Simulation summary

NbVO5 (space group Pnma), Sc substituting for Nb, 1 in 4 by r2SCAN+rVV10 -> M_tot per cell 1.999 Bohr magnetons, largest local spin magnetic moment μ_spin 0.480 Bohr magnetons
orthorhombic MgCoCrS4 (magnesium cobalt chromium sulfide) (space group Imma), neutral Co vacancy, 28-atom simulation cell by DFT (PBEsol) -> M_tot per cell 9 Bohr magnetons, largest local spin magnetic moment μ_spin 2.279 Bohr magnetons
orthorhombic ordered Ga0.5Al0.5Sb (space group C222), neutral Sb vacancy (site 1 of 2), 24-atom simulation cell by r2SCAN meta-GGA -> M_tot per cell 0.926 Bohr magnetons, largest local spin magnetic moment μ_spin 0.116 Bohr magnetons
orthorhombic In2Ga2P3As (space group Fmm2), neutral As vacancy, 32-atom simulation cell by r2SCAN+D3(BJ) -> M_tot per cell 1 Bohr magnetons, largest local spin magnetic moment μ_spin 0.104 Bohr magnetons
NbSe2Br2 (space group C2/m), P substituting for Se (site 1 of 2), 1 in 20 by r2SCAN+D3(BJ)-ATM -> M_tot per cell 1 Bohr magnetons, largest local spin magnetic moment μ_spin 0.349 Bohr magnetons
trigonal Mo3VSeTe7 (space group P3m1), Br incorporated on the Te sublattice (site 6 of 7), on 1 of 21 sublattice sites by r2SCAN meta-GGA -> M_tot per cell 4.003 Bohr magnetons, largest local spin magnetic moment μ_spin 1.564 Bohr magnetons
rhombohedral CaNi2RuO6 (calcium nickel ruthenium oxide) (space group R3), Os incorporated on the Ru sublattice, on 1 of 4 sublattice sites by HSE06 hybrid DFT -> M_tot per cell 24 Bohr magnetons, largest local spin magnetic moment μ_spin 1.849 Bohr magnetons
tetragonal Al3P2As (space group P-4m2), Pb incorporated on the Al sublattice (site 4 of 4), on 1 of 24 sublattice sites by HLE16 (remark: doubtful) -> M_tot per cell 0.118 Bohr magnetons, largest local spin magnetic moment μ_spin 0.013 Bohr magnetons
monoclinic PNO (space group Cc), F incorporated on the O sublattice, on 1 of 12 sublattice sites by r2SCAN meta-GGA -> M_tot per cell 1 Bohr magnetons, largest local spin magnetic moment μ_spin 0.163 Bohr magnetons
Rh2O3(II)-type alumina, vanadium incorporated on the Al sublattice, on 1 of 16 sublattice sites by r2SCAN meta-GGA -> M_tot per cell 2 Bohr magnetons
orthorhombic Na5WNO4 (space group Cmc2_1), Si incorporated on the N sublattice, on 1 of 4 sublattice sites by r2SCAN+D3(BJ) -> M_tot per cell 1 Bohr magnetons, largest local spin magnetic moment μ_spin 0.281 Bohr magnetons
Mg2In3GaO8 (space group R-3m), Pb substituting for In, 1 in 12 by DFT (PBEsol) (remark: doubtful) -> M_tot per cell 0.481 Bohr magnetons, largest local spin magnetic moment μ_spin 0.083 Bohr magnetons
B1 magnesium oxide, Nb incorporated on the Mg sublattice, x_Nb = 6.25% by r2SCAN+rVV10 -> M_tot per cell 3 Bohr magnetons, largest local spin magnetic moment μ_spin 2.095 Bohr magnetons
W4MoS6Te4, Br incorporated on the S sublattice (site 2 of 6) in a sheet, on 1 of 18 sublattice sites by r2SCAN meta-GGA (remark: doubtful: the run may have ended in a false, metastable or unconverged electronic or spin state) -> M_tot per cell 0.000 Bohr magnetons, largest local spin magnetic moment μ_spin 0.000 Bohr magnetons
tetragonal CsCuC2 (cesium copper carbide) (space group P4_2/mmc), N incorporated on the C sublattice, on 1 of 16 sublattice sites by r2SCAN meta-GGA (remark: doubtful) -> M_tot per cell 0.247 Bohr magnetons, largest local spin magnetic moment μ_spin 0.013 Bohr magnetons
InMnVF6 (space group P312), neutral F vacancy, 27-atom cell by r2SCAN+rVV10 -> M_tot per cell 22 Bohr magnetons, largest local spin magnetic moment μ_spin 4.404 Bohr magnetons
alpha-AgGaO2 (space group R-3m), Au substituting for Ga, 1 in 7 by r2SCAN meta-GGA -> M_tot per cell 2 Bohr magnetons, largest local spin magnetic moment μ_spin 0.854 Bohr magnetons
trigonal K3NaP2O6F2 (space group P-3m1), neutral F vacancy, 42-atom simulation cell by SCAN+rVV10 -> M_tot per cell 1 Bohr magnetons, largest local spin magnetic moment μ_spin 0.193 Bohr magnetons
hexagonal KAs4O6Br (space group P6/mmm), Sn incorporated on the As sublattice, on 1 of 12 sublattice sites by optB86b-vdW -> M_tot per cell 1 Bohr magnetons, largest local spin magnetic moment μ_spin 0.360 Bohr magnetons
cubic Tl2ReCl6 (thallium rhenium chloride) (space group Fm-3m), Te incorporated on the Cl sublattice, on 1 of 24 sublattice sites by LAK (remark: not the ground state) -> M_tot per cell 11 Bohr magnetons, largest local spin magnetic moment μ_spin 2.599 Bohr magnetons
SiO2 (space group Cc), Br substituting for O (site 2 of 4), 1 in 24 by AM05 -> M_tot per cell 1.001 Bohr magnetons, largest local spin magnetic moment μ_spin 0.257 Bohr magnetons
cubic La2O3 (space group Ia-3), Pb substituting for La (site 1 of 2), 1 in 16 by DFT (PBEsol) -> M_tot per cell 1 Bohr magnetons, largest local spin magnetic moment μ_spin 0.177 Bohr magnetons
monoclinic Rb2Zn3O4 (rubidium zinc oxide) (space group C2/c), neutral Zn vacancy (site 2 of 2), 36-atom simulation cell by DFT (PBEsol) -> M_tot per cell 1.924 Bohr magnetons, largest local spin magnetic moment μ_spin 0.260 Bohr magnetons
Ba3InSe4Cl (space group I4/mcm), neutral Ba vacancy (9-fold site), 36-atom cell by N12 (remark: doubtful: the moment doesn't fit the electron count, so bands are partly filled on this k-mesh) -> M_tot per cell 1.357 Bohr magnetons, largest local spin magnetic moment μ_spin 0.090 Bohr magnetons
monoclinic CuSiO3 (copper metasilicate) (space group P2_1/m), Co incorporated on the Cu sublattice, on 1 of 6 sublattice sites by rev-vdW-DF2 (remark: not the ground state) -> M_tot per cell 6 Bohr magnetons, largest local spin magnetic moment μ_spin 1.270 Bohr magnetons
MgCoF5 (space group C2/c), neutral Mg vacancy, 28-atom cell by DFT (PBEsol) (remark: not the ground state) -> M_tot per cell 10 Bohr magnetons, largest local spin magnetic moment μ_spin 3.107 Bohr magnetons
monoclinic SrH4O2Cl2 (space group C2/c), Se incorporated on the Cl sublattice, on 1 of 8 sublattice sites by r2SCAN+D3(BJ) -> M_tot per cell 1 Bohr magnetons, largest local spin magnetic moment μ_spin 0.448 Bohr magnetons
BaInVF6 (space group P3m1), neutral V interstitial, 27-atom cell by r2SCAN meta-GGA -> M_tot per cell 11 Bohr magnetons, largest local spin magnetic moment μ_spin 2.229 Bohr magnetons
CaPtF6 (space group R-3), Sb substituting for Pt, 1 in 4 by N12 -> M_tot per cell 1 Bohr magnetons, largest local spin magnetic moment μ_spin 0.284 Bohr magnetons
2H beta-gallium selenide, Ta incorporated on the Se sublattice, on 1 of 16 sublattice sites by r2SCAN+rVV10 -> M_tot per cell 1 Bohr magnetons, largest local spin magnetic moment μ_spin 0.618 Bohr magnetons
tetragonal CaMg6VO8 (calcium magnesium vanadium oxide) (space group P4/mmm), neutral Mg vacancy (site 2 of 3), 32-atom simulation cell by r2SCAN-L -> M_tot per cell 4 Bohr magnetons, largest local spin magnetic moment μ_spin 1.806 Bohr magnetons
monoclinic aluminum niobate, In incorporated on the Nb sublattice, on 1 of 6 sublattice sites by r2SCAN+D3(BJ)-ATM -> M_tot per cell 2 Bohr magnetons, largest local spin magnetic moment μ_spin 0.901 Bohr magnetons